DFT results

1. α-cristobalite SiO$_{2}$(101) surface with 4.9 single silanol groups/nm², reaction O-W(NtBu)2(NMe2)* + H → O-W(NtBu)2(NMeCH2)* + H2 (hydrogen abstraction by a radical; following O-H* + W(NtBu)2(NMe2)2 → O-W(NtBu)2(NMe2)* + HNMe2; the grafted W is bonded to one O of the surface), calculated in a cell of 1.63 square nanometers: r2SCAN+rVV10 (remark: no other adsorption site was searched) zero-point energy correction to the adsorption energy before reaction 0.01 eV
2. clean Si(111)-2×2 with adatoms, reaction GeCl4(g) → GeCl3* + Cl* (dissociative adsorption; GeCl3 goes to the Si rest atom and Cl to the Si adatom) at an adatom and the nearest rest atom (bare Si and bare Si), 1.54 nm² cell: r2SCAN+rVV10 zero-point energy correction to the adsorption energy before reaction 0.01 eV, zero-point correction to the overall reaction energy from separated reactants to product 0.05 eV